TASK run on an O vacancy near the interface of amorphous Al2O3 on β-Ga2O3(-201), 3.3 Å into the β-Ga2O3 from interface 1, at a site bonded to 3 Ga (remark: one site in one model; a metastable level in HSE06; the same calculation in HSE06 missed its lab check) finished: ε(+2/+1) above the β-Ga₂O₃ valence band maximum = 2.49 eV, ε(+1/0) above the β-Ga₂O₃ valence band maximum = 2.14 eV